Q: What does r2SCAN give for Cd1 Se1 Sn2 Te2 (C2, No. 5) (at the lattice parameters of PbSn2Te2Se)?
A: The density of states within about 0.4 eV of the Fermi level is 0.096 states/eV per atom.

Task: estimate the HSE06 result for Ag1 Cd1 In2 Sr2 (Cm, No. 8).
Answer: density of states within about 0.4 eV of the Fermi level 0.344 states/eV per atom and highest zone-centre vibration of the computed cell 147.6 cm⁻¹

Q: What does HSE06 give for In3SbSe2 (Fmmm)?
A: The density of states within about 0.4 eV of the Fermi level is 0.279 states/eV per atom.

Task: estimate the rVV10 result for Ge1 Nb1 Se1 (P4/nmm, No. 129) (remark: doubtful: the cells may differ in a second way, such as a distortion that only some of them made, so their differences needn't come from the stated change).
Answer: density of states within about 0.4 eV of the Fermi level 0.552 states/eV per atom and highest zone-centre vibration of the computed cell 279.5 cm⁻¹